Simulation summary

[r2SCAN+rVV10] MgB4O5(OH)4·7H2O in P-1: electron effective mass m* = 0.58 m_0
[r2SCAN] Sm3AuO6 in P-1: electron effective mass m* = 2.00 m_0